Formula & Space group & Case & Theory & Remark & Calculated band-gap energy [eV] \\
\hline
Ti2N2S & I4/mmm & - & DFT-HSE06 & - & 1.15 \\
LiTaRuGe & F$\bar{4}$3m & - & DFT-HSE06 & - & 1.30 \\
Hf5FeS6 & P-31m & - & AM05+SOC & not the ground state & 0.00 \\
PtCuSbS$_{2}$ & Cmc2$_{1}$ & - & DFT-HSE06 & doubtful & 0.51 \\
orthorhombic lanthanum yttrium oxide & - & at 9 GPa & DFT-HSE06 & - & 6.37 \\
AlB$_{2}$N$_{3}$ & P3m1 & +1% biaxial strain in the (11-20) plane & DFT-HSE06 & - & 4.39 \\
MgCu & P4/mmm & on the lattice of MgNi & HSEsol & - & 0.00 \\
Sc$_{3}$Rh$_{2}$Ag & P4/mmm & - & rev-vdW-DF2 & - & 0.00 \\